Computed values

| formula | case | theory | remark | Zr 3d5/2 relative binding energy (substrate line set to zero) [eV] |
|---|---|---|---|---|
| clean (001)-oriented monoclinic ZrO2 surface | surface Zr atom (bonded to 6 O; 1.1 Å below the surface's top heavy atom; one of 4 alike) | HSE06 ΔSCF on r²SCAN+rVV10 geometries | its lab check passed, but had no case like this; the surface is metastable, as it has a lower form; less sure for a transition metal in a compound | -0.15 |